## Si(100)(2×1) saturated with one OH/H pair per dimer (all OH on one side of the row), reaction O-H* + HfCl4 → O-HfCl3* + HCl, slab cell with a surface area of 1.18 nm²
rev-vdW-DF2//r²SCAN+rVV10 results
remark: r2SCAN+rVV10 missed its lab check on barriers
activation energy E_a referenced to the adsorbed state: 0.60 eV
transition-state level, with the zero of energy at the separated reactants: -0.44 eV

## tetragonal TiPbO₃, Y-on-Ti substitution (YTi)
r2SCAN meta-GGA results
remark: this charge state isn't settled
closest yttrium–oxygen distance, charge state +1: 2.17 angstrom
Y dopant offset from the lattice site at q = +1: 0.03 angstrom

## gaseous RuMe3⁻, singlet, anion of: trimethylruthenium
ωB97M-V//ωB97X-D3(BJ) results
ΔE(singlet → triplet) excluding zero-point energy: 0.37 eV

## B- and P-doped silica glass with B:P:Si = 3:2:14 (simulated as Si₂₈B₆P₄O₇₅), one CH4 molecule, static geometry at the minimum-energy site of one simulation cell, centre 2.97 Å from the closest atom of the guest-free glass, closest contact H···O = 2.52 Å
r²SCAN+rVV10 results
remark: the glass is a bond-switching model
highest harmonic frequency from the guest-only partial Hessian: 3160 cm^-1
2nd highest guest harmonic frequency in the frozen-host approximation: 3150 cm^-1
3rd highest harmonic vibrational wavenumber of the guest in the rigid glass: 3120 cm^-1
4th highest harmonic frequency of the guest (host atoms fixed): 3010 cm^-1
5th highest harmonic frequency of the guest (host atoms fixed): 1550 cm^-1
6th highest harmonic frequency of the guest (host atoms fixed): 1540 cm^-1